rSCAN run on Au2Al3Zn in Pn-3m finished: volume = 18.1 Å³ per atom
hybrid DFT (HSE06) run on YSiGe in P-6m2, P-6m2 order with 100% unlike pairs finished: density of electronic states g(E) within roughly 0.4 eV on either side of the Fermi level = 0.464 states/eV per atom
HISS run on Y2TiAu6 in P6/mmm finished: calculated band gap Eg = 0.00 eV
MS-PBEl run on UV2 in P6/mmm finished: density of electronic states g(E) within roughly 0.2 eV on either side of the Fermi level = 2.442 states/eV per atom, ⟨vF⟩ = 1.883 10⁵ m/s